{"formula": "(11-20) CuPt-ordered Ga0.5Al0.5As surface", "case": "thickness t = 8.0 Å", "xc": "HSE06@PBE", "calculated bandgap [eV]": 1.67}
{"formula": "ordered In0.25Ga0.75Se", "sg": "P3m1", "case": "neutral native selenium interstitial (Se_i), 32-atom host supercell", "xc": "rev-vdW-DF2", "calculated largest eigenvalue gap in the neighborhood of the Fermi level [eV]": 0.313, "calculated highest occupied to lowest unoccupied eigenvalue gap [eV]": 0.313}
{"formula": "wurtzite AlN", "case": "substitutional gallium on the aluminum site (Ga_Al), 1-in-24 replacement", "xc": "r2SCAN", "a-axis lattice constant [Å]": 3.108, "c [Å]": 4.986, "average bond length at the dopant site (4 nearest neighbors) [Å]": 1.945, "change in average atomic volume [%]": 0.422}
{"formula": "rhombohedral NbKO3", "sg": "R3m", "case": "substitutional tantalum on the niobium site (Ta_Nb), 1-in-9 replacement", "xc": "PET-OMat-S (machine-learned potential)", "substitution energy E_sub [eV]": -1.09}
{"formula": "(1 1 0) α-MoSi2 surface", "sg": "I4/mmm", "case": "thickness t = 11.3 Å", "xc": "vdW-DF-C09", "vacuum work function [eV]": 4.18, "expt.": "MoSi2 (I4/mmm): work function 4.5 eV"}
{"formula": "AuKF4", "sg": "I4/mcm", "case": "substitutional selenium on the fluorine site (Se_F), 1-in-16 replacement", "xc": "PBE", "substitution energy E_sub [eV]": 3.39}
{"formula": "PtPdGe2", "sg": "Pmn21", "case": "neutral O interstitial, 32-atom cell, from the pure elements", "xc": "PBEsol", "formation enthalpy [eV]": 0.46}
{"formula": "1T-SnS2", "case": "neutral native tin interstitial (Sn_i), 27-atom cell, S-rich growth conditions", "xc": "PBE+D3(BJ)", "formation enthalpy [eV]": 2.99}
{"formula": "Ge5C3", "sg": "Cm", "xc": "r2SCAN", "mean density of states in a window of roughly ±0.4 eV centred on EF [states/eV per atom]": 0.117}
{"formula": "ordered Li2S0.5Se0.5", "sg": "R-3m", "case": "substitutional bismuth on the sulfur site (Bi_S), 1-in-4 replacement", "xc": "PBE+D3", "remark": "doubtful", "total spin moment per cell [μB]": 0.926, "maximum spin magnetic moment on a single atom [μB]": 0.773}
{"formula": "AgGaSbCl", "sg": "R3m", "xc": "PBE+rVV10L", "remark": "doubtful: it includes the strain energy of another functional's geometry", "formation energy [eV/atom]": -0.29}
{"formula": "(1 1 0) Al4Cu surface", "sg": "Immm", "case": "thickness t = 9.0 Å", "xc": "PW91", "vacuum work function [eV]": 3.95}